First-principles data

orthorhombic C1 La1 Sc1 (No. 59), Sr_La, 1 in 12
functional: r²SCAN+D3(BJ)-ATM
substitution energy E_sub: 0.49 eV